PET-OMat-S (machine-learned potential) predicts that Al₂Sc₃N₅ (#71) has an energy of formation of -1.56 eV per atom.
MACE-MPA-0+D3(BJ) (machine-learned potential) predicts that CuPt-ordered In₂SbAs (#160) has an energy of formation of -0.09 eV per atom.
PW91 predicts that TaGe₂Sb (#160) (remark: doubtful: it includes the strain energy of another functional's geometry) has an energy of formation of 0.24 eV per atom.
WC gives TaW₂TiSi₄ (#25) (remark: doubtful: it includes the strain energy of another functional's geometry) an energy of formation of -0.27 eV per atom.